[r2SCAN+rVV10] hydroxylated α-cristobalite SiO₂(101) (4.9 single silanols/nm²), reaction O-H* + RuO4 → O-RuO3(OH)*, 1.63 nm² cell (remark: not checked against measurements): reaction energy (from the separated reactants to the adsorbed products) = 0.50 eV